Computed values

We ran DFT-PBEsol on the (100) surface of Sr4CdTl3 (space group I4/mmm) and found that its work function φ is 2.99 eV.

In experiments on FeSi2 (Cmce), the smallest direct gap is 0.85 eV (β, 298 K, optical measurements). When beta-FeSi2 is calculated with evGW0 from r2SCAN, the lowest direct quasiparticle bandgap at the evGW₀ level is 1.14 eV.

We ran DFT-r2SCAN on a (110)-oriented surface of Cu1 O1 Sc3 (space group Cmcm) and found that its work function φ is 3.07 eV.

When Mo4 N3 (space group Imm2) is calculated with DFT-r2SCAN, the calculated band gap is 0.00 eV.

We ran Boltzmann equation in r2SCAN+U, with Cr's mass set to 69.7 on mcconnellite (CuCrO2) (temperature: 300, mass of: Cr, mass: 69.7) (remark: without scattering by spins) and found that its κ_lat,b(300 K) from r²SCAN+U BTE calculations with the mass of one atomic species changed is 55.92 W m⁻¹ K⁻¹ and its phonon thermal conductivity in the c direction at room temperature from the BTE with r2SCAN+U force constants and an artificial mass for one element is 68.14 W m⁻¹ K⁻¹.

We ran DFT-r2SCAN on Ir1 Li4 O4 (space group I4/m) and found that its E_form is -1.68 eV/atom.

We ran HSE06+D3 on 4H-SnSe2 (space group P6_3mc) and found that its magnetization M is 0.00 Bohr magnetons per atom.

When K2 O9 Ti4 (space group C2/m) is calculated with DFT-r2SCAN, the modulus of rigidity (G) is 38 GPa and the Young's modulus is 98 GPa.

We ran r2SCAN+U on Cu1 Ga2 O4 (space group I4_1/amd) (remark: without LO-TO splitting) and found that its maximum zone-center phonon frequency (no LO-TO splitting) is 700 cm⁻¹.

We ran DFT-r2SCAN on ZrIrAl5 (space group P4/mmm) and found that its E_form is -0.70 eV/atom.

We ran Boltzmann equation in r2SCAN on In1 O6 Y3 (space group R-3) and found that its off-diagonal share of the lattice thermal conductivity at room temperature from r2SCAN Boltzmann transport is 4.37 %, its ratio of largest to smallest principal lattice thermal conductivity at room temperature from the phonon Boltzmann equation at the r²SCAN level is 1.07, its lowest principal lattice thermal conductivity at room temperature from the phonon Boltzmann equation with r2SCAN force constants is 11.77 W m⁻¹ K⁻¹, its r2SCAN Boltzmann-equation mean phonon linewidth relative to frequency at room temperature is 1.46 % and its isotropic average of the lattice thermal conductivity at room temperature at the r2SCAN level is 12.3 W m⁻¹ K⁻¹.

When SiTe (space group Cmc21) is calculated with G0W0 from r2SCAN, the G0W0 Fermi surface complexity factor for electrons is 3.4, the smallest principal electron effective mass (G₀W₀) is 0.17 mₑ, the G0W0 electron effective mass along the heaviest direction is 0.43 mₑ, the assured G₀W₀ conduction-band complexity factor is 3.4 and the assured electron DOS mass mde from one-shot GW is 0.62 mₑ.

We ran DFT-r2SCAN on double perovskite Bi2NiMnO6 (space group P2_1/c) and found that its average volume per atom is 11.5 Å³ per atom.

When Ga1 P1 Zr4 (space group P4/mcc) is calculated with DFT-r2SCAN, the modulus of rigidity (G) is 83 GPa and the Young's modulus is 204 GPa.

When Ni1 O1 Zr3 (space group Cmcm) is calculated with DFT-r2SCAN, the compression modulus is 162 GPa.

We ran r2SCAN+rVV10 on Cr1 S4 Sn1 Tl1 (space group Pm) (remark: without scattering by spins) and found that its a-axis lattice thermal conductivity at room temperature (r2SCAN, phonon BTE) is 2.53 W m⁻¹ K⁻¹, its κL along b at room temperature (r2SCAN, phonon BTE) is 5.12 W m⁻¹ K⁻¹, its lattice thermal conductivity κL in the c direction at room temperature from the phonon BTE with the r2SCAN functional is 0.95 W m⁻¹ K⁻¹, its directionally averaged lattice thermal conductivity κl at room temperature for a monoisotopic composition (Peierls–Boltzmann equation, r2SCAN) is 2.87 W m⁻¹ K⁻¹ and its r2SCAN Boltzmann-transport lattice thermal conductivity κl along the best-conducting direction at room temperature is 5.12 W m⁻¹ K⁻¹.

We ran DD-RSH-CAM with spin-orbit coupling on Ge1 In1 S3 (space group P-31m) and found that its calculated Eg^dir − Eg (DD-RSH-CAM) is 0.76 eV.

We ran DFT-r2SCAN on LaPtSi2 (space group Cmcm) and found that its E_form is -1.10 eV/atom.

We ran r2SCAN+rVV10, with independent particles on Cu3Au-type Zr3In and found that its film k at 193 nm is 1.85 and its refractive index n of the film at 193 nm is 2.03.

When a (100)-oriented surface of Ca1 Ni1 Sn3 (space group I4mm) (spin polarization neglected) is calculated with DFT-r2SCAN, the work function φ is 4.02 eV.

When Ba1 O9 V4 (space group P4/n) is calculated with r2SCAN+U, the modulus of rigidity (G) is 33 GPa and the Young's modulus is 81 GPa.

We ran r2SCANh on Al2 Cu2 Se3 Te1 (space group C2) (remark: without LO-TO splitting) and found that its maximum zone-center phonon frequency (no LO-TO splitting) is 365 cm⁻¹.

We ran DFT-HSE06 on La2ZrO5 (space group Pnma) and found that its calculated smallest direct band-gap energy Eg,dir is 5.66 eV, its calculated energy gap including spin-orbit interaction is 5.58 eV, its crystallographic density Dx is 5.69 g cm⁻³ and its energy relative to competing phases is 16 meV/atom.

We ran r2SCAN+rVV10 on Ba1 Ga12 O19 (space group P6_3/mmc) and found that its calculated band gap is 3.04 eV.